| Crystal | Symmetry | Case | Functional | Remark | Result |
|---|---|---|---|---|---|
| Sr2TbAlSe5 | Cmc21 | Sr on Tb's site | r2SCAN+rVV10 with HSE06 band edges | further charges may be stable | unpaired electrons outside 4f shells (charge 0) 1; unpaired electrons outside 4f shells (charge -1) 0.00 |
| SrGeO3 | P-1 | Er on Sr's site, site 2i at 0.42 0.85 0.34 | r2SCAN with HSE06 band edges | - | unpaired electrons outside 4f shells (charge +1) 0.00; unpaired electrons outside 4f shells (charge 0) 1; unpaired electrons outside 4f shells (charge -1) 0.00 |
| BaSnF6 | R-3, #148 | substitutional Nd on the Ba site | r2SCAN with HSE06 band edges | - | unpaired electrons outside 4f shells (charge +1) 0.00; unpaired electrons outside 4f shells (charge 0) 1; unpaired electrons outside 4f shells (charge -1) 0.00 |
| HoCuS2 | Pnma, #62 | Ho interstitial | r2SCAN with HSE06 band edges | - | unpaired electrons outside 4f shells (charge +3) 0.00; unpaired electrons outside 4f shells (charge +2) 1; unpaired electrons outside 4f shells (charge 0) 1 |
| ordered Mg0.5Zn0.5S | Pmc21, #26 | substitutional Nd on the Zn site | r2SCAN with HSE06 band edges | further charges may be stable | unpaired electrons outside 4f shells (charge +1) 0.00; unpaired electrons outside 4f shells (charge 0) 1 |
| LaTmO3 | Pnma | Zr on Tm's site | r2SCAN with HSE06 band edges | - | unpaired electrons outside 4f shells (charge +1) 0.00; unpaired electrons outside 4f shells (charge 0) 1; unpaired electrons outside 4f shells (charge -1) 2; unpaired electrons outside 4f shells (charge -2) 1 |
| orthorhombic perovskite PrInO3 | - | Pr interstitial | r2SCAN with HSE06 band edges | further charges may be stable | unpaired electrons outside 4f shells (charge +3) 0.00; unpaired electrons outside 4f shells (charge +2) 1; unpaired electrons outside 4f shells (charge +1) 0.00 |
| ErCuS2 | Pnma, #62 | substitutional Zr on the Er site | r2SCAN with HSE06 band edges | further charges may be stable | unpaired electrons outside 4f shells (charge +1) 0.00; unpaired electrons outside 4f shells (charge 0) 1 |
| ordered AgIn0.5Al0.5O2 | P-3m1, #164 | substitutional Ho on the Ag site | r2SCAN with HSE06 band edges | further charges may be stable | unpaired electrons outside 4f shells (charge +2) 0.00; unpaired electrons outside 4f shells (charge +1) 1 |
| SrMoO4 | P21/c | Ho on Sr's site | r2SCAN with HSE06 band edges | - | unpaired electrons outside 4f shells (charge +1) 0.00; unpaired electrons outside 4f shells (charge 0) 1; unpaired electrons outside 4f shells (charge -1) 0.00 |
| gamma-Ca2GeO4 | - | substitutional Ho on the Ca site, Wyck. 4c, x/a = 0.22, y/b = 0.25, z/c = 0.49 | r2SCAN with HSE06 band edges | further charges may be stable | unpaired electrons outside 4f shells (charge +1) 0.00; unpaired electrons outside 4f shells (charge 0) 1 |
| Na2UF8 | I4/mmm, #139 | substitutional Sm on the Na site | r2SCAN with HSE06 band edges | further charges may be stable | unpaired electrons outside 4f shells (charge +2) 0.00; unpaired electrons outside 4f shells (charge +1) 1; unpaired electrons outside 4f shells (charge 0) 2 |
| TbSF | P4/nmm, #129 | substitutional Mg on the Tb site | r2SCAN with HSE06 band edges | further charges may be stable | unpaired electrons outside 4f shells (charge 0) 1; unpaired electrons outside 4f shells (charge -1) 0.00 |
| InAlN2 | Pmc21 | Pr on In's site | r2SCAN with HSE06 band edges | - | unpaired electrons outside 4f shells (charge +1) 1; unpaired electrons outside 4f shells (charge 0) 0.00 |
| Ca3WO6 | R-3, #148 | substitutional Sm on the Ca site | r2SCAN with HSE06 band edges | further charges may be stable | unpaired electrons outside 4f shells (charge +1) 0.00; unpaired electrons outside 4f shells (charge 0) 1 |
| Ca3SbBO3 | P63/mmc, #194 | substitutional Tm on the Ca site, 2b (0, 0, 0.25) | r2SCAN with HSE06 band edges | further charges may be stable | unpaired electrons outside 4f shells (charge +1) 0.00; unpaired electrons outside 4f shells (charge 0) 1 |
| Mg3Nb2O8 | Cmce, #64 | substitutional Sm on the Mg site, 8e site (0.25, 0.13, 0.25) | r2SCAN with HSE06 band edges | further charges may be stable | unpaired electrons outside 4f shells (charge +1) 0.00; unpaired electrons outside 4f shells (charge 0) 1 |
| CsTmS2 | R-3m, #166 | Cs antisite on the Tm site | r2SCAN+rVV10 with HSE06 band edges | further charges may be stable | unpaired electrons outside 4f shells (charge -1) 1; unpaired electrons outside 4f shells (charge -2) 0.00 |
| KH | Fm-3m, #225 | substitutional Nd on the K site | r2SCAN with HSE06 band edges | - | unpaired electrons outside 4f shells (charge +2) 0.00; unpaired electrons outside 4f shells (charge +1) 1; unpaired electrons outside 4f shells (charge 0) 2; unpaired electrons outside 4f shells (charge -1) 3 |
| Ga2Al2As2O9 | Pbam, #55 | substitutional Er on the As site | r2SCAN with HSE06 band edges | - | unpaired electrons outside 4f shells (charge +1) 1; unpaired electrons outside 4f shells (charge 0) 0.00; unpaired electrons outside 4f shells (charge -2) 0.00 |
| RbTmO2 | R-3m, #166 | Tm antisite on the Rb site | r2SCAN with HSE06 band edges | further charges may be stable | unpaired electrons outside 4f shells (charge +2) 0.00; unpaired electrons outside 4f shells (charge +1) 1 |
| Rb2CuTaSe4 | Fddd, #70 | substitutional Dy on the Cu site | r2SCAN+rVV10 with HSE06 band edges | - | unpaired electrons outside 4f shells (charge +2) 0.00; unpaired electrons outside 4f shells (charge +1) 1; unpaired electrons outside 4f shells (charge -1) 1 |
| Ag2BeSnS4 | I-4, #82 | substitutional Tm on the Ag site, Wyck. 2c, x/a = 0, y/b = 0.5, z/c = 0.25 | r2SCAN with HSE06 band edges | - | unpaired electrons outside 4f shells (charge +2) 0.00; unpaired electrons outside 4f shells (charge +1) 1; unpaired electrons outside 4f shells (charge 0) 0.00 |
| AgCu2NbSe4 | P-42m | Gd on Ag's site | r2SCAN+rVV10 with HSE06 band edges | - | unpaired electrons outside 4f shells (charge +2) 0.00; unpaired electrons outside 4f shells (charge +1) 1; unpaired electrons outside 4f shells (charge -1) 1 |
| DyPS4 | I41/acd, #142 | substitutional Mg on the Dy site, 8a site at (0, 0.25, 0.38) | r2SCAN with HSE06 band edges | - | unpaired electrons outside 4f shells (charge +1) 0.00; unpaired electrons outside 4f shells (charge 0) 1; unpaired electrons outside 4f shells (charge -1) 0.00 |
| Sr2SnS4 | Ama2, #40 | substitutional Pm on the Sr site, 4a site at (0, 0, 0) | r2SCAN+rVV10 with HSE06 band edges | - | unpaired electrons outside 4f shells (charge +1) 0.00; unpaired electrons outside 4f shells (charge 0) 1; unpaired electrons outside 4f shells (charge -1) 0.00 |
| Tb3ONSe2 | C2/m, #12 | substitutional Er on the Tb site, Wyckoff site 4i, x = 0.39, y = 0, z = 0.06 | r2SCAN with HSE06 band edges | - | unpaired electrons outside 4f shells (charge +1) 1; unpaired electrons outside 4f shells (charge 0) 0.00 |
| LiTbSe2 | R-3m | Tb vacancy | r2SCAN with HSE06 band edges | further charges may be stable | unpaired electrons outside 4f shells (charge +1) 0.00; unpaired electrons outside 4f shells (charge -2) 1; unpaired electrons outside 4f shells (charge -3) 0.00 |
| cubic perovskite CsCaF3 | - | substitutional Er on the Ca site | r2SCAN with HSE06 band edges | further charges may be stable | unpaired electrons outside 4f shells (charge +1) 0.00; unpaired electrons outside 4f shells (charge 0) 1 |
| NdBi2O4Br | P4/mmm, #123 | Bi antisite on the Nd site | r2SCAN with HSE06 band edges | further charges may be stable | unpaired electrons outside 4f shells (charge +2) 0.00; unpaired electrons outside 4f shells (charge +1) 1; unpaired electrons outside 4f shells (charge 0) 0.00 |
| ordered Mg0.75Zn0.25S | P-43m, #215 | substitutional Tm on the Zn site | r2SCAN with HSE06 band edges | further charges may be stable | unpaired electrons outside 4f shells (charge +1) 0.00; unpaired electrons outside 4f shells (charge 0) 1 |
| Zn4P6ON12 | I-43m, #217 | substitutional Pm on the Zn site | r2SCAN with HSE06 band edges | further charges may be stable | unpaired electrons outside 4f shells (charge +1) 0.00; unpaired electrons outside 4f shells (charge 0) 1 |